Calculated properties

formula  system  method  remark  result
otherwise Cl-covered Si(001)-2×1  reaction SiH2Cl2(g) → SiHCl2* + H* (dissociative adsorption) at the two atoms of one dimer (bare Si and bare Si), 2.36 nm² cell  rev-vdW-DF2//r²SCAN+rVV10  r2SCAN+rVV10 missed its lab check on barriers  forward reaction barrier from the adsorbed state 0.43 eV; transition state energy with respect to the isolated reactants -0.21 eV; reverse activation energy 1.88 eV; overall energy barrier (largest rise from any state to a later one) 0.43 eV
amorphous SiO2 with 4.1 Si-CH3 per nm²  reaction RuO4 → RuO4 (which only trades O with the surface, and is left with no bond to it), 1.45 nm² cell  HSE06-D3(BJ)//r²SCAN+rVV10  r2SCAN+rVV10 missed its lab check on barriers; a lower path may exist; a lower, reacted state exists; may include the release of crowding strain; one patch of a glass that a learned potential made; the saddle may be that of another motion; the slab may have a lower form  transition-state energy relative to the adsorbed state 2.70 eV